W on Ru's site in amorphous Ru50Ta50, mean over sites by PBEsol on r2SCAN geometries (remark: not checked against measurements; a learned potential made the glass; only 1 site gave a value; sites were chosen for an easy hop of the host's atom) => binding energy to a neighbouring Ru vacancy (positive if they attract) -0.13 eV
monoclinic hafnium oxide, defect pair of a Nb atom occupying a Hf lattice site and a H interstitial (Nb_Hf–H_i), M_tot = 0 μ_B at q = +2, M_tot = 1 μ_B at q = +1, metastable state at q = +1 by DD-r2SCAN (remark: the pair isn't bound at some charges) => transition level above valence band (+2/+1) 3.93 eV, transition level below conduction band (+2/+1) 2.65 eV
clean rutile GeO2(110) slab, ordered monolayer of the thiol C4H10S (R-SH → RS* + H*, R = butyl, H* on a surface anion), 3.74 molecules per square nanometre, with 2 in the computational cell by rev-vdW-DF2 (remark: this kind of calculation missed its lab check; sensitive to the slab's thickness; such tilts were far too large) => mean tilt of the tails from the surface normal 28.5 degrees
In-Ga-Zn oxide (amorphous, 5:1:6 metal atomic ratio), O atom (bonded to 1 Ga and 3 Zn; 3.88 Å from the defect) at interstitial H (charge -1; as H on metal; nearest metals Zn at 1.6 Å, Zn at 1.9 Å, In at 2.0 Å, Zn at 2.2 Å and In at 3.4 Å) by r²SCAN (remark: such values missed their lab check; a learned potential made the glass; usually not the lowest form at this charge) => quadrupole coupling C_Q of ¹⁷O -3.87 MHz, field-gradient asymmetry η 0.55
zinc-blende cadmium telluride (space group F-43m), Ti atom occupying a Cd lattice site (Ti_Cd), μ_tot(q = +1) = 1 μB, μ_tot(q = 0) = 2 μB by DD-r2SCAN + one-dimensional multiphonon theory with HSE06 coupling (remark: other routes probably dominate; such values missed their lab check badly, and real capture can be far faster) => direct multiphonon capture cross-section at 300 K (electron capture at charge +1) 6.1e-24 cm²
W2C (space group P-31m), Cr migration by the vacancy mechanism, on W's site, paired with a vacancy of W by r²SCAN => Bader charge of Cr (at the transition state) 0.84 e, magnetic moment of Cr (at the transition state) 1.32 μB, relaxation volume (at the transition state) -6.0 Å³, shortest Cr-C distance (at the transition state) 1.98 Å, shortest Cr-W distance (at the transition state) 2.46 Å
initially bare amorphous InGaZnO4, then modified (O replaced by 2 F: 7.7 per nm²), recoil ejection of In from the surface, kick along the outward normal to the In atom, which has 2 In-O and 4 In-F bonds to the surface and lies 1.78 Å below the highest atom, 1.16 nm² cell at 0 K by r2SCAN molecular dynamics (remark: not checked against measurements; may be off, as the trajectory didn't conserve energy well; a learned potential made the glass) => outward kinetic energy left to the InF3 once it has escaped (estimated after a recoil of 8.822 eV) 0.35 eV
aqueous Si(OSiH3)(OH)2-OSiH3 + H3PO4 reaction (Si–O cleavage, SiO2 cluster model), 2 extra explicit H2O, [etchant] = 1 M, associative pathway by ωB97M-V/SMD//B3LYP-D4 (remark: this method missed its lab check) => Gibbs energy barrier at 25 °C (largest rise from the reactants or any minimum reached first) 67.4 kJ/mol, log10 of the Eyring rate per bond in s⁻¹ (25 °C, 1 mol/L of etchant) 1.0, log10 of the second-order Eyring rate constant per bond in L mol⁻¹ s⁻¹ (25 °C, dilute limit) 1.0
HfZrO4 (space group Pc), interstitial N, net spin 0 μB at charge +3 and 1 μB at charge +2, in a metastable form at charge +3 by HISS (remark: the host also self-traps holes; such values missed their lab check) => vertical photoionization energy (hole release from charge +3) 3.02 eV
beryllium selenide (space group F-43m), mode I cleavage on (110), cleaved between atomic layers 1.83 Å apart, each surface terminated by both Be and Se by r²SCAN => density of broken bonds 10.6 per nm², longitudinal elastic stiffness along the plane's normal 164 GPa
adsorbate-free GaN(10-10), reaction NH3 → NH2* + H* (dissociative adsorption), 0.99 nm² simulation cell by transition-state theory on HSE06-D3(BJ)//r2SCAN+rVV10 (remark: r2SCAN+rVV10 missed its lab check on barriers) => log10 of the rate constant of crossing the barrier in s⁻¹ (from the adsorbed state, 100 °C) 11.6, log10 of the rate constant of crossing the barrier in s⁻¹ (from the adsorbed state, 200 °C) 11.8, log10 of the rate constant of crossing the barrier in s⁻¹ (from the adsorbed state, 300 °C) 12.0, log10 of the rate constant of crossing the barrier in s⁻¹ (from the adsorbed state, 400 °C) 12.1
dissociation of adsorbed CH2CHCHC into adsorbed CHCHCHC and H on Si/Ti-terminated C54 TiSi2(131) (a < b < c setting) by r2SCAN+rVV10//rev-vdW-DF2 (remark: the same calculation in rev-vdW-DF2 missed its lab check; the barrier may be far too high, as the path may not begin at the reactant's lowest pose) => activation barrier from the adsorbed reactant 1.11 eV